Computed values

N-for-O substitution in the TiN(001)/a-HfO<sub>2</sub>/TiN(001) stack (excess O: 5.2 nm⁻²), 2.1 Å from the outermost electrode layer at interface 1, site with 1 Hf + 1 Ti nearest neighbours, areal density 8.6×10¹³ cm⁻² by LAK (remark: one site in one model; not checked against measurements) => defect formation energy for electrons exchanged with the electrode Fermi level, with respect to N<sub>2</sub> and O<sub>2</sub> molecules 4.33 eV